Simulation summary

compound & system & method & remark & result \\
\hline
cubic indium(III) oxide & C$_{\mathrm{O}}$–Ge$_{\mathrm{In}}$ center, charge +3, C1 symmetry, local vibrational mode: the 4th highest of 4 & DFT (r2SCAN) & its lab check passed, but had no case like this & harmonic isotope shift ν(¹³C) − ν(¹²C) for substitution of the defect C atom -12.6 cm⁻¹ \\
gas-phase reaction Ti(C5Me5)I3 → Ti(C5Me5)I2 + I & - & a collision-limit estimate on r²SCAN-D4//PBE0-D3(BJ) & not checked against measurements; the functionals disagree widely & maximum possible log10 k∞ at 200 °C, k∞ in s⁻¹ -8.6; maximum possible log10 k∞ at 300 °C, k∞ in s⁻¹ -4.1; maximum possible log10 k∞ at 400 °C, k∞ in s⁻¹ -0.9 \\
wz-AlN:Zn,Zr with 8.33% Zn and 8.33% Zr as percentages of all cation sites & (0001) film, -2% biaxial strain, one Al$_{40}$Zn$_{4}$Zr$_{4}$N$_{48}$ SQS, single-domain & r²SCAN+rVV10 & not checked against measurements & C11 388 GPa; C12 169 GPa; C13 122 GPa; C33 375 GPa; C44 94 GPa \\
Mo(110), with half a layer of O in threefold hollows (2×1) & Cl atom (bonded to Ta; Cl-Ta 2.26 Å; one of 2 alike) of intact adsorbed TaCl5, coverage 0.89 per nm² & RPBE ΔSCF on r²SCAN+rVV10 geometries & not checked against measurements; at best metastable, as a reacted form is lower & core-level shift (CLS) of Cl 2p3/2, after addition of the surface's pre-adsorption work function, with respect to Cl bonded to Ta and 2.32 Å from its heavy neighbour in the free TaCl$_{5}$ molecule -1.62 eV \\